Relaxed structures from a DFT study of interstitial O near the interface of amorphous Al2O3 on monolayer MoS2

They can include metastable forms and reference structures, such as a clean host or a free molecule. Learned potentials proposed many of the starting structures, and made any amorphous part.

A periodic cell (Al60H8Mo16O95S32, charge -2), relaxed in r2SCAN+rVV10:
211
Lattice="12.6898 0 0 0 10.9897 0 0 0 19.6064" pbc="T T T"
S 3.948 1.448 1.54
S 7.122 1.447 1.549
S 5.536 4.187 1.546
S 8.706 4.189 1.548
S 11.887 4.191 1.534
S 0.776 6.943 1.513
S 3.962 6.932 1.522
S 7.123 6.937 1.547
S 10.279 6.949 1.538
S 2.367 9.687 1.529
S 5.542 9.687 1.542
S 8.703 9.689 1.549
S 10.291 1.444 1.552
S 0.757 1.452 1.625
S 2.367 4.188 1.557
S 11.842 9.683 1.562
Mo 2.372 0.526 3.103
Mo 5.532 0.529 3.101
Mo 8.702 0.528 3.11
Mo 11.865 0.52 3.12
Mo 0.78 3.3 3.128
Mo 3.951 3.275 3.11
Mo 7.12 3.276 3.11
Mo 10.301 3.284 3.103
Mo 2.368 6.033 3.078
Mo 5.535 6.017 3.101
Mo 8.708 6.021 3.102
Mo 11.881 6.034 3.077
Mo 0.765 8.767 3.077
Mo 3.958 8.758 3.085
Mo 7.124 8.772 3.105
Mo 10.28 8.771 3.117
S 11.882 4.229 4.642
S 0.778 6.945 4.64
S 2.361 9.654 4.614
S 0.775 1.446 4.67
S 3.948 1.437 4.66
S 7.114 1.444 4.67
S 10.292 1.453 4.663
S 2.373 4.226 4.662
S 5.533 4.191 4.671
S 8.713 4.189 4.669
S 3.947 6.936 4.652
S 7.119 6.936 4.661
S 10.297 6.936 4.654
S 5.529 9.683 4.657
S 8.7 9.689 4.678
S 11.881 9.673 4.668
H 1.749 10.537 6.637
H 8.281 6.51 6.9
H 9.195 2.141 7.089
O 2.351 2.624 7.22
H 3.345 2.317 7.261
O 11.261 3.609 7.257
O 2.273 10.897 7.364
O 11.736 6.613 7.611
O 10.505 9.1 7.565
O 12.352 0.64 7.706
O 4.692 2.04 7.746
O 8.804 6.385 7.702
O 9.513 1.576 7.802
O 0.706 8.967 7.814
O 6.702 4.34 7.977
Al 12.076 4.907 8.046
O 1.116 5.378 7.97
Al 1.379 1.341 8.081
Al 11.345 2.086 8.093
O 3.829 4.784 8.115
Al 10.263 7.483 8.098
Al 0.782 7.199 8.249
Al 11.921 9.904 8.155
O 2.645 7.611 8.27
Al 5.208 3.612 8.411
Al 2.164 4.018 8.396
O 5.432 7.219 8.53
Al 2.522 9.418 8.459
O 4.471 9.956 8.456
Al 5.16 0.643 8.699
Al 3.908 6.452 8.737
O 0.483 2.828 8.796
Al 8 5.087 8.792
O 6.79 1.217 9.114
O 9.113 3.791 9.251
Al 5.454 8.712 9.343
Al 8.477 1.806 9.36
O 2.179 1.205 9.666
O 11.593 4.991 9.782
O 10.076 7.273 9.827
O 11.009 2.041 9.873
O 11.89 9.988 9.941
O 0.217 7.425 9.955
O 2.404 3.779 10.141
O 9.272 0.362 10.204
O 5.093 3.434 10.206
Al 10.563 3.688 10.234
O 6.771 9.489 10.208
O 2.116 9.723 10.212
O 7.667 6.021 10.299
O 4.751 0.644 10.481
Al 1.145 2.485 10.475
O 3.513 6.207 10.503
Al 11.523 6.549 10.726
Al 11.16 0.42 10.775
Al 3.016 0.285 10.95
Al 6.017 1.977 10.924
O 7.739 2.562 10.884
O 4.616 8.564 10.914
Al 0.508 8.981 10.854
Al 8.124 10.308 10.984
Al 3.793 4.494 11.068
Al 8.844 7.199 11.215
O 0.154 0.878 11.361
Al 3.314 7.616 11.612
Al 6.706 5.666 11.726
O 9.034 8.938 11.673
Al 5.557 9.956 11.737
O 0.388 3.213 11.908
O 6.92 0.238 12.042
O 10.224 3.708 11.962
O 10.178 6.381 12.067
O 1.657 8.04 12.134
Al 8.575 3.183 12.24
O 5.175 5.046 12.246
O 12.484 5.785 12.216
O 11.934 8.491 12.241
O 2.605 1.606 12.299
O 3.856 10.363 12.408
O 10.548 10.905 12.475
O 2.751 4.453 12.643
O 7.625 6.881 12.649
O 5.66 2.35 12.695
O 7.507 4.425 12.793
Al 0.679 1.63 12.87
Al 10.377 9.161 12.86
Al 0.886 4.468 13.034
Al 10.838 5.042 13.03
Al 0.356 7.264 13.1
O 6.134 9.069 13.215
O 8.696 1.865 13.341
O 3.875 7.216 13.331
Al 3.11 2.784 13.633
Al 10.225 1.085 13.721
Al 6.902 1.318 13.653
Al 5.914 3.932 13.703
Al 3.052 0.025 13.785
O 1.299 0.102 13.827
Al 3.243 5.684 14.019
O 11.9 1.619 14.078
Al 7.95 5.856 14.069
O 1.416 5.952 14.143
Al 4.755 8.524 14.149
O 1.39 2.942 14.192
O 12.047 4.424 14.263
O 9.521 4.953 14.268
O 9.384 8.751 14.383
O 4.205 4.01 14.502
O 11.975 7.266 14.634
O 3.667 1.403 14.72
Al 7.336 9.226 14.745
O 6.785 0.003 14.841
O 6.714 2.725 14.848
O 6.4 5.396 14.829
O 3.529 9.646 14.905
O 11.627 9.867 15.002
Al 0.153 0.086 15.115
O 9.687 0.498 15.241
Al 12.512 2.929 15.348
O 5.863 8.349 15.507
Al 12.652 5.742 15.605
O 8.344 6.717 15.666
Al 10.045 7.216 15.659
O 3.505 5.969 15.84
Al 9.815 4.443 15.981
Al 12.428 8.492 15.99
Al 9.94 9.868 16.001
O 10.693 2.913 16.204
O 0.388 1.407 16.283
Al 4.338 4.457 16.255
O 10.909 5.765 16.349
O 1.038 9.752 16.304
O 8.144 9.702 16.401
Al 3.998 1.556 16.45
O 0.567 4.228 16.456
Al 2.786 9.661 16.488
Al 6.925 2.87 16.601
Al 6.998 5.646 16.579
O 0.846 7.115 16.594
Al 6.974 0.118 16.657
Al 9.766 1.487 16.681
O 8.243 4.26 16.748
O 10.764 8.408 16.752
O 3.278 3.146 16.861
O 5.65 1.429 16.951
O 8.074 1.548 17.138
O 5.82 4.215 17.078
Al 2.506 6.736 17.12
O 2.932 0.316 17.237
Al 5.448 8.187 17.194
O 3.524 8.261 17.325
O 10.458 0.094 17.525
Al 1.852 3.941 17.605
Al 1.262 0.867 17.682
O 6.237 6.778 17.689
O 5.861 9.893 17.709
H 11.223 10.982 18.112
O 2.443 5.423 18.24
H 5.301 10.367 18.334
O 1.397 2.468 18.537
H 0.403 9.952 18.765
O 0.339 10.908 18.794
H 1.039 2.456 19.439

A periodic cell (Al60H8Mo16O95S32), relaxed in r2SCAN+rVV10:
211
Lattice="12.6898 0 0 0 10.9897 0 0 0 19.6064" pbc="T T T"
S 3.552 1.734 1.519
S 6.713 1.733 1.512
S 9.888 1.73 1.514
S 1.949 4.471 1.541
S 5.125 4.476 1.515
S 8.296 4.48 1.504
S 11.483 4.478 1.503
S 0.381 7.228 1.491
S 3.554 7.216 1.512
S 6.711 7.226 1.517
S 9.876 7.237 1.501
S 1.983 9.965 1.532
S 5.136 9.97 1.519
S 8.298 9.972 1.512
S 11.448 9.974 1.525
S 0.348 1.744 1.584
Mo 11.475 6.32 3.042
Mo 1.966 0.82 3.076
Mo 5.133 0.815 3.075
Mo 8.297 0.814 3.067
Mo 11.464 0.807 3.088
Mo 0.362 3.581 3.108
Mo 3.546 3.561 3.085
Mo 6.716 3.564 3.073
Mo 9.889 3.576 3.062
Mo 1.961 6.313 3.068
Mo 5.132 6.302 3.078
Mo 8.302 6.308 3.063
Mo 3.561 9.041 3.077
Mo 0.359 9.052 3.058
Mo 6.721 9.057 3.077
Mo 9.881 9.06 3.078
S 0.371 1.731 4.649
S 3.551 1.724 4.631
S 6.718 1.733 4.633
S 9.882 1.745 4.615
S 1.961 4.494 4.648
S 5.134 4.472 4.64
S 8.305 4.481 4.628
S 11.457 4.521 4.612
S 0.366 7.226 4.616
S 3.546 7.215 4.637
S 6.722 7.222 4.633
S 9.894 7.224 4.617
S 1.95 9.953 4.593
S 5.136 9.973 4.637
S 8.301 9.978 4.639
S 11.474 9.963 4.638
H 1.956 10.666 6.616
H 8.351 7.078 6.816
H 8.929 1.737 6.942
O 11.714 3.348 7.103
H 3.205 2.292 7.358
O 2.24 2.62 7.396
O 2.265 10.912 7.502
O 11.682 6.563 7.678
O 8.549 6.909 7.749
O 10.569 9.116 7.709
O 12.33 0.613 7.828
O 9.409 1.65 7.768
O 4.738 2.04 7.784
O 0.763 8.868 7.874
Al 11.194 2.012 8.047
O 6.683 4.558 8.002
O 3.908 4.816 8.044
Al 11.923 4.811 8.016
O 1.042 5.304 8.047
Al 10.267 7.509 8.232
Al 12.018 9.858 8.24
Al 1.289 1.323 8.274
Al 0.755 7.098 8.283
O 2.756 7.56 8.307
Al 5.291 3.607 8.39
Al 2.263 4.111 8.393
O 4.588 9.897 8.416
Al 2.518 9.358 8.463
Al 7.17 6.063 8.623
O 5.662 7.136 8.583
Al 5.223 0.609 8.678
Al 4.007 6.426 8.752
O 6.887 1.082 9.119
O 10.439 4.557 9.109
O 0.468 2.71 9.306
Al 8.642 1.43 9.399
Al 5.547 8.729 9.364
O 2.323 1.111 9.711
O 10.72 1.871 9.795
O 11.659 4.77 9.989
O 10.177 7.243 9.955
O 0.283 7.282 10.006
O 12.075 9.921 10.044
O 2.706 3.833 10.085
O 5.304 3.411 10.194
O 2.182 9.649 10.237
O 9.338 10.956 10.157
O 7.628 6.189 10.332
O 6.895 9.333 10.26
O 4.883 0.564 10.482
O 3.762 6.172 10.518
Al 1.742 2.507 10.636
O 8.044 2.547 10.662
Al 11.856 2.94 10.733
Al 11.085 0.22 10.787
Al 3.164 0.146 10.935
Al 6.247 1.92 10.851
Al 11.576 6.469 10.852
O 4.655 8.581 10.881
Al 0.616 8.819 10.897
Al 4.06 4.472 11.109
Al 8.228 10.061 11.121
Al 8.963 7.108 11.336
O 12.486 1.169 11.43
Al 3.451 7.556 11.636
O 0.607 3.291 11.841
Al 6.875 5.593 11.802
Al 5.647 9.935 11.752
O 9.167 8.793 11.878
O 7.067 0.158 12.012
O 10.62 3.425 12.047
O 2.604 1.667 12.123
Al 8.88 3.101 12.072
O 10.249 6.159 12.124
O 1.788 7.944 12.15
O 5.353 4.967 12.317
O 12.611 5.7 12.268
O 12.041 8.338 12.281
O 3.934 10.363 12.414
O 10.601 10.773 12.52
O 5.884 2.269 12.626
O 2.928 4.367 12.629
O 7.741 4.291 12.691
O 7.772 6.769 12.77
Al 0.732 1.593 12.887
Al 1.057 4.444 13.116
Al 10.984 4.865 13.086
Al 10.566 9.071 13.051
O 8.835 1.779 13.212
Al 0.51 7.157 13.156
O 6.23 9.002 13.186
O 4.042 7.123 13.311
Al 7.101 1.223 13.623
Al 3.234 2.69 13.619
O 1.393 0.028 13.704
Al 10.339 1.032 13.708
Al 6.115 3.792 13.702
Al 3.138 10.802 13.858
Al 3.453 5.577 14.013
O 12.019 1.542 14.111
O 1.509 2.853 14.148
Al 8.153 5.683 14.116
O 1.622 5.876 14.146
Al 4.941 8.379 14.173
O 12.227 4.341 14.32
O 9.674 4.736 14.315
O 4.365 3.861 14.498
O 9.497 8.6 14.496
O 3.739 1.264 14.658
O 12.159 7.15 14.677
O 6.896 2.588 14.833
O 6.593 5.221 14.821
Al 7.52 9.116 14.762
O 6.981 10.877 14.81
O 3.676 9.478 14.916
O 11.734 9.737 14.894
Al 0.274 10.954 15.064
O 9.807 0.423 15.228
Al 12.626 2.823 15.405
O 6.058 8.221 15.506
Al 0.087 5.639 15.686
O 8.504 6.523 15.736
O 3.701 5.864 15.812
Al 10.146 7.129 15.787
Al 9.944 4.331 16.05
Al 12.581 8.374 15.993
Al 10.069 9.793 16.038
O 0.555 1.277 16.248
O 1.189 9.626 16.157
O 10.847 2.809 16.26
Al 4.453 4.317 16.27
Al 4.114 1.412 16.406
O 11.04 5.669 16.4
O 8.284 9.596 16.436
O 0.711 4.111 16.498
Al 2.915 9.509 16.504
Al 7.055 2.726 16.599
Al 7.13 5.48 16.607
O 1.01 6.995 16.639
Al 9.887 1.386 16.698
Al 7.105 10.985 16.654
O 3.388 2.986 16.82
O 8.373 4.1 16.797
O 10.942 8.345 16.781
O 5.767 1.288 16.885
O 5.942 4.062 17.068
Al 2.688 6.603 17.111
O 3.051 0.175 17.212
O 8.194 1.414 17.158
Al 5.613 8.057 17.201
O 3.681 8.131 17.323
O 10.609 10.973 17.491
Al 2.012 3.801 17.626
Al 1.4 0.764 17.677
O 6.363 6.628 17.686
O 5.994 9.765 17.706
H 11.387 10.833 18.065
O 2.698 5.263 18.193
H 5.466 10.209 18.379
O 1.561 2.338 18.561
O 0.363 10.799 18.664
H 0.605 9.988 19.111
H 1.016 2.344 19.372

A periodic cell (Al60H8Mo16O95S32, charge +1, net moment 1 μB), relaxed in r2SCAN+rVV10:
211
Lattice="12.6898 0 0 0 10.9897 0 0 0 19.6064" pbc="T T T"
S 3.659 1.771 1.516
S 6.829 1.772 1.529
S 9.99 1.772 1.539
S 2.057 4.5 1.543
S 5.243 4.508 1.525
S 8.409 4.521 1.541
S 11.587 4.514 1.529
S 3.668 7.247 1.506
S 0.48 7.255 1.498
S 6.834 7.258 1.536
S 9.984 7.272 1.546
S 2.084 10.003 1.517
S 5.253 10.005 1.522
S 8.412 10.007 1.539
S 11.539 10.009 1.544
S 0.448 1.778 1.602
Mo 11.567 0.843 3.106
Mo 2.075 0.854 3.075
Mo 5.24 0.851 3.079
Mo 8.404 0.851 3.093
Mo 0.476 3.616 3.12
Mo 3.655 3.595 3.088
Mo 6.823 3.598 3.096
Mo 10.001 3.61 3.095
Mo 2.074 6.347 3.065
Mo 5.242 6.338 3.083
Mo 8.408 6.346 3.104
Mo 11.592 6.351 3.073
Mo 0.468 9.088 3.054
Mo 3.669 9.076 3.066
Mo 6.829 9.091 3.094
Mo 9.99 9.1 3.115
S 3.657 1.756 4.63
S 9.988 1.776 4.647
S 11.581 4.548 4.638
S 0.494 7.268 4.619
S 3.654 7.255 4.633
S 2.062 9.984 4.578
S 5.233 10.008 4.639
S 11.599 10.005 4.646
S 0.484 1.762 4.657
S 6.815 1.764 4.65
S 2.079 4.533 4.651
S 5.235 4.51 4.65
S 8.411 4.511 4.66
S 6.813 7.26 4.654
S 10.014 7.261 4.659
S 8.401 10.015 4.665
H 2.099 10.633 6.554
H 8.605 6.002 6.803
H 9.094 1.785 7.027
H 3.268 2.288 7.315
O 11.41 3.471 7.285
O 2.298 2.613 7.353
O 10.669 9.122 7.404
O 11.813 6.488 7.487
O 2.354 10.89 7.456
O 8.697 6.568 7.589
Al 10.365 7.465 7.577
O 12.391 0.607 7.799
O 4.769 2.017 7.788
O 0.827 8.865 7.83
O 9.503 1.577 7.873
O 6.739 4.515 8.037
O 3.963 4.774 8.1
Al 12.122 4.816 8.053
O 1.176 5.304 8.054
Al 12.057 9.84 8.147
Al 1.373 1.287 8.198
Al 11.302 2.002 8.167
Al 0.894 7.111 8.24
O 2.812 7.547 8.304
Al 5.337 3.57 8.415
Al 2.331 4.048 8.432
O 4.613 9.855 8.444
Al 2.593 9.36 8.457
Al 7.209 6.031 8.643
O 5.722 7.12 8.606
Al 5.203 0.582 8.694
Al 4.055 6.4 8.767
O 6.87 1.024 9.142
O 0.445 2.717 9.178
Al 8.591 1.378 9.412
Al 5.594 8.71 9.407
O 10.426 7.335 9.461
O 2.363 1.099 9.653
O 11.594 4.849 9.779
O 9.252 7.859 9.805
O 10.842 1.912 9.932
O 0.286 7.292 9.938
O 12 9.855 9.941
O 2.628 3.73 10.133
O 5.288 3.374 10.213
O 2.183 9.645 10.211
O 9.378 10.981 10.19
O 7.599 6.138 10.381
O 6.932 9.299 10.351
O 4.872 0.528 10.504
O 3.753 6.124 10.515
Al 1.581 2.367 10.62
Al 11.74 3.286 10.643
O 8.025 2.544 10.653
Al 11.661 6.365 10.735
Al 11.223 0.247 10.796
Al 3.132 0.146 10.947
Al 6.214 1.886 10.888
O 4.67 8.542 10.899
Al 0.604 8.848 10.863
Al 3.987 4.405 11.111
Al 8.256 10.122 11.18
O 0.164 0.874 11.357
Al 8.756 7.232 11.537
Al 3.45 7.517 11.63
O 0.454 3.235 11.8
Al 6.795 5.532 11.814
Al 5.628 9.929 11.784
O 10.213 6.288 11.87
O 7.049 0.182 12.038
O 10.516 3.606 11.986
O 2.587 1.655 12.131
Al 8.821 3.125 12.077
O 1.781 7.901 12.089
O 9.15 8.879 12.053
O 12.544 5.712 12.228
O 5.277 4.922 12.333
O 12.074 8.415 12.277
O 3.904 10.339 12.423
O 10.658 10.837 12.5
O 5.85 2.259 12.649
O 2.85 4.349 12.624
O 7.679 4.29 12.736
O 7.628 6.767 12.828
Al 0.736 1.51 12.888
Al 10.908 5.019 13.037
Al 0.979 4.404 13.083
Al 0.499 7.173 13.12
O 8.817 1.818 13.229
O 6.189 9.014 13.234
Al 10.659 9.152 13.171
O 4.01 7.104 13.319
Al 3.177 2.682 13.617
Al 10.305 1.044 13.712
Al 7.067 1.239 13.655
Al 6.037 3.781 13.729
O 1.393 0.013 13.779
Al 3.13 10.8 13.875
Al 3.381 5.562 14.01
O 11.982 1.547 14.058
O 1.439 2.842 14.116
O 1.552 5.86 14.106
Al 8.019 5.721 14.197
Al 4.885 8.365 14.2
O 12.138 4.361 14.264
O 9.627 4.942 14.281
O 4.293 3.857 14.503
O 12.122 7.154 14.619
O 9.46 8.577 14.556
O 3.714 1.272 14.664
Al 7.447 9.134 14.804
O 11.686 9.723 14.811
O 6.933 10.896 14.84
O 6.85 2.6 14.853
O 6.477 5.224 14.863
O 3.617 9.464 14.937
Al 0.231 10.934 15.082
O 9.761 0.402 15.215
Al 12.559 2.828 15.353
O 5.994 8.228 15.543
Al 0.024 5.642 15.636
O 3.625 5.863 15.809
O 8.377 6.555 15.807
Al 10.028 7.151 15.823
Al 9.885 4.368 16.008
Al 12.523 8.344 15.968
Al 9.991 9.796 16.076
O 0.457 1.283 16.239
O 10.759 2.826 16.168
O 1.093 9.622 16.185
Al 4.394 4.326 16.277
Al 4.053 1.422 16.42
O 0.638 4.112 16.446
O 10.975 5.701 16.382
Al 2.833 9.516 16.514
O 8.218 9.61 16.473
Al 6.996 2.735 16.617
O 0.944 6.986 16.603
Al 7.034 0.009 16.689
Al 9.827 1.402 16.67
Al 7.037 5.487 16.666
O 3.32 2.997 16.815
O 8.316 4.119 16.762
O 10.902 8.362 16.775
O 5.707 1.302 16.907
O 5.876 4.059 17.099
Al 2.614 6.605 17.106
O 2.966 0.189 17.198
O 8.144 1.426 17.158
Al 5.522 8.066 17.233
O 3.593 8.137 17.335
O 10.569 0.009 17.471
Al 1.928 3.813 17.597
Al 1.319 0.787 17.672
O 6.246 6.627 17.732
O 5.915 9.775 17.725
H 11.333 10.867 18.068
O 2.603 5.269 18.186
H 5.423 10.209 18.433
O 1.473 2.363 18.536
O 0.308 10.831 18.694
H 0.514 9.957 19.028
H 0.986 2.363 19.384

A periodic cell (Al60H8Mo16O95S32, charge +1, net moment 1 μB), relaxed in r2SCAN+rVV10:
211
Lattice="12.6898 0 0 0 10.9897 0 0 0 19.6064" pbc="T T T"
S 3.581 1.748 1.509
S 6.745 1.748 1.506
S 9.915 1.746 1.513
S 1.981 4.493 1.518
S 5.162 4.493 1.504
S 8.328 4.496 1.5
S 11.508 4.498 1.498
S 0.405 7.249 1.489
S 3.587 7.235 1.502
S 6.745 7.243 1.512
S 9.906 7.254 1.502
S 2.009 9.984 1.528
S 5.168 9.987 1.513
S 8.328 9.988 1.511
S 11.473 9.989 1.527
S 0.371 1.753 1.582
Mo 11.505 6.337 3.043
Mo 1.996 0.838 3.071
Mo 5.162 0.832 3.068
Mo 8.326 0.83 3.066
Mo 11.489 0.822 3.088
Mo 0.394 3.599 3.091
Mo 3.578 3.578 3.068
Mo 6.747 3.58 3.066
Mo 9.919 3.591 3.06
Mo 1.992 6.333 3.056
Mo 5.163 6.318 3.069
Mo 8.331 6.324 3.062
Mo 0.387 9.07 3.058
Mo 3.592 9.059 3.068
Mo 6.75 9.073 3.074
Mo 9.909 9.075 3.08
S 3.581 1.746 4.62
S 6.745 1.75 4.629
S 0.4 1.752 4.639
S 9.909 1.762 4.615
S 1.995 4.512 4.628
S 5.163 4.488 4.628
S 8.334 4.495 4.625
S 11.494 4.535 4.605
S 0.4 7.242 4.612
S 3.577 7.232 4.627
S 6.749 7.237 4.629
S 9.921 7.238 4.619
S 1.983 9.971 4.587
S 5.163 9.99 4.631
S 8.328 9.993 4.638
S 11.502 9.979 4.638
H 1.986 10.717 6.595
H 8.398 7.062 6.84
H 8.871 1.564 6.934
O 11.452 3.439 7.249
H 3.194 2.314 7.335
O 2.231 2.655 7.383
O 2.263 10.954 7.494
O 11.68 6.541 7.739
O 10.595 9.119 7.739
O 12.323 0.64 7.817
O 9.366 1.523 7.756
O 4.729 2.086 7.784
O 8.575 6.927 7.782
O 0.786 8.892 7.869
Al 11.115 1.959 8.033
O 6.729 4.582 8.012
Al 12.062 4.834 8.004
O 3.966 4.859 8.024
O 1.105 5.33 8.046
Al 12.044 9.875 8.238
Al 1.278 1.359 8.269
Al 0.799 7.139 8.304
Al 10.279 7.525 8.269
O 2.767 7.582 8.321
Al 5.337 3.634 8.39
Al 2.354 4.145 8.36
Al 2.563 9.399 8.443
O 4.577 9.922 8.406
Al 7.179 6.094 8.639
O 5.685 7.173 8.574
Al 5.205 0.644 8.664
Al 4.039 6.462 8.755
O 6.872 1.074 9.102
O 0.44 2.75 9.313
Al 8.612 1.387 9.408
Al 5.567 8.767 9.351
O 10.109 4.732 9.543
O 2.293 1.143 9.704
O 10.663 1.884 9.775
O 11.456 4.649 9.8
O 0.293 7.312 10.013
O 10.171 7.25 10.003
O 12.097 9.933 10.048
O 2.732 3.851 10.05
O 5.337 3.454 10.199
O 2.205 9.686 10.214
O 9.328 10.929 10.185
O 6.91 9.331 10.277
O 7.612 6.195 10.361
O 4.86 0.623 10.459
O 3.779 6.18 10.514
Al 1.75 2.555 10.625
O 8.032 2.519 10.665
Al 11.052 0.18 10.808
Al 11.838 2.858 10.758
Al 3.163 0.192 10.93
Al 6.229 1.929 10.864
O 4.658 8.6 10.851
Al 0.68 8.863 10.876
Al 4.07 4.473 11.108
Al 11.591 6.77 11.059
Al 8.226 10.047 11.173
O 12.42 1.173 11.435
Al 8.921 7.107 11.396
Al 3.467 7.577 11.616
O 0.591 3.292 11.825
Al 6.844 5.576 11.825
Al 5.642 9.915 11.774
O 9.167 8.784 11.939
O 7.045 0.149 12.028
O 10.611 3.44 12.033
O 2.571 1.659 12.105
Al 8.866 3.096 12.073
O 1.801 7.993 12.139
O 12.619 5.708 12.244
O 10.244 6.202 12.187
O 12.015 8.27 12.229
O 5.314 4.974 12.371
O 3.934 10.372 12.387
O 10.598 10.742 12.539
O 5.858 2.266 12.638
O 2.941 4.3 12.593
O 7.718 4.274 12.684
O 7.741 6.753 12.798
Al 0.727 1.584 12.875
Al 1.073 4.429 13.11
Al 10.977 4.865 13.089
Al 10.592 9.058 13.139
O 8.828 1.766 13.206
Al 0.608 7.117 13.173
O 6.22 8.985 13.201
O 4.058 7.13 13.253
Al 7.086 1.212 13.633
Al 3.232 2.673 13.632
O 1.372 0.003 13.668
Al 10.323 1.017 13.713
Al 6.075 3.769 13.755
Al 3.121 10.763 13.834
Al 3.556 5.537 13.945
O 12.002 1.533 14.096
O 1.492 2.834 14.139
Al 8.133 5.654 14.132
O 1.702 5.855 14.079
Al 4.937 8.336 14.187
O 12.233 4.352 14.315
O 9.655 4.707 14.312
O 4.321 3.848 14.547
O 9.479 8.549 14.543
O 3.735 1.219 14.623
O 12.25 7.136 14.656
O 6.884 2.56 14.845
O 6.578 5.195 14.82
Al 7.501 9.1 14.778
O 11.711 9.694 14.815
O 6.987 10.86 14.821
O 3.654 9.438 14.892
Al 0.253 10.921 15.033
O 9.802 0.405 15.234
Al 12.596 2.8 15.394
O 6.054 8.211 15.521
Al 0.038 5.618 15.705
O 3.803 5.969 15.697
O 8.451 6.48 15.772
Al 10.049 7.14 15.864
Al 12.582 8.334 15.979
Al 9.891 4.322 16.054
O 1.169 9.588 16.101
Al 10.052 9.79 16.062
O 0.528 1.241 16.229
O 10.818 2.807 16.249
Al 4.111 1.365 16.367
Al 4.301 4.374 16.424
O 10.994 5.68 16.383
O 0.66 4.09 16.513
Al 2.894 9.489 16.482
O 8.278 9.574 16.458
Al 7.004 2.703 16.614
Al 7.058 5.439 16.614
Al 9.864 1.381 16.703
O 1.015 6.935 16.661
Al 7.095 10.964 16.672
O 3.321 2.88 16.768
O 8.324 4.074 16.81
O 10.953 8.344 16.777
O 5.75 1.252 16.887
Al 2.734 6.601 16.983
O 5.869 4.034 17.057
O 3.033 0.138 17.183
O 8.174 1.397 17.166
Al 5.597 8.041 17.212
O 3.663 8.128 17.318
O 10.605 10.965 17.485
Al 1.987 3.711 17.574
Al 1.392 0.737 17.656
O 6.309 6.594 17.7
O 5.989 9.742 17.724
O 2.963 5.114 17.881
H 11.377 10.81 18.065
H 5.453 10.19 18.388
O 1.533 2.304 18.561
O 0.359 10.738 18.609
H 0.635 10.032 19.195
H 0.966 2.304 19.36
